Simulation summary

* PrCoSi (space group P4/nmm): r²SCAN (remark: 4f moments left out) maximum on-site magnetic moment 0.86 Bohr magnetons, volume magnetization μ0M 0.00 T, Fermi-level spin polarization magnitude 0.00 %, FM stabilisation energy against the most favourable competing order -9 meV per magnetic atom